According to MACE-MPA-0 (machine-learned potential), Ru₂NiSi₆ (ruthenium nickel silicide) (Immm) has a frequency of the lowest Γ-point optical mode (negative values denote imaginary frequencies) of 84.88 cm⁻¹.
At the SevenNet-l3i5 (machine-learned potential) level, the Lu-Y-Ag compound LuYAg₆ (R-3m) shows a frequency of the lowest Γ-point optical mode (negative values denote imaginary frequencies) of 16.91 cm⁻¹.
According to PET-OMat-S (machine-learned potential), Ni5AuZn6 (Pmmm) has a frequency of the lowest Γ-point optical mode (negative values denote imaginary frequencies) of 83.04 cm⁻¹.
According to PET-OMat-S (machine-learned potential), Co₄NiSi₁₀ (cobalt nickel silicide) (I4/mmm) has a frequency of the lowest Γ-point optical mode (negative values denote imaginary frequencies) of 95.44 cm⁻¹.
At the PET-MAD-S 1.6 (machine-learned potential) level, NaNO2 (Imm2) (+3% shear strain between [001] and [100]) shows a frequency of the lowest Γ-point optical mode (negative values denote imaginary frequencies) of 126.6 cm⁻¹.
At the MACE-MPA-0 (machine-learned potential) level, a free-standing 2D crystal of In₂SeS (uniaxial strain of +4% in the sheet plane, transverse to the shortest primitive vector) shows a frequency of the lowest Γ-point optical mode (negative values denote imaginary frequencies) of 40.94 cm⁻¹.
At the PET-MAD-S 1.6 (machine-learned potential) level, BaAl₂HfO₆ (barium aluminum hafnium oxide) (P4/mmm) (at 5 gigapascals) shows a frequency of the lowest Γ-point optical mode (negative values denote imaginary frequencies) of -227.1 cm⁻¹.
According to SevenNet-0 (machine-learned potential), Cd₇SSe₂Te₄ (Cm) has a frequency of the lowest Γ-point optical mode (negative values denote imaginary frequencies) of 21.26 cm⁻¹.
At the DFT (PBEsol) level, fluorite-type LuH₂ (Fm-3m) (-3% (001) biaxial strain) shows a frequency of the lowest Γ-point optical mode (negative values denote imaginary frequencies) of 1037 cm⁻¹.
According to PET-OMat-S (machine-learned potential), ScInN₂ (scandium indium nitride) (Cm) has a frequency of the lowest Γ-point optical mode (negative values denote imaginary frequencies) of 104.0 cm⁻¹.
At the PET-OMAD-S (machine-learned potential) level, LuGaO3 (P63/mmc) (-0.5% biaxial strain in the (0001) plane) shows a frequency of the lowest Γ-point optical mode (negative values denote imaginary frequencies) of 64.70 cm⁻¹.
According to DFT (PBEsol), CaZn3O4 (I-42m) has a frequency of the lowest Γ-point optical mode (negative values denote imaginary frequencies) of 138.1 cm⁻¹, an average high-frequency dielectric constant of 4.401 and a mean long-wavelength refractive index of 2.098.